Calculated properties

cubic SnC2N4 (No. 224)
functional: SCAN+rVV10
remark: doubtful
directional harmonic mean hole mass ⟨1/m_h*⟩⁻¹: 1.923 m₀

Sc2Se2Te (Immm), +1% biaxial strain in the (001) plane, other dimensions held
functional: mBJ
directional harmonic mean hole mass ⟨1/m_h*⟩⁻¹: 0.303 m₀

Xe (Fm-3m), at 2 GPa
functional: DFT (LDA)
directional harmonic mean hole mass ⟨1/m_h*⟩⁻¹: 0.970 m₀

monoclinic Mg3CdPbSeTe4 (No. 8)
functional: GAM
remark: doubtful
directional harmonic mean hole mass ⟨1/m_h*⟩⁻¹: 1.673 m₀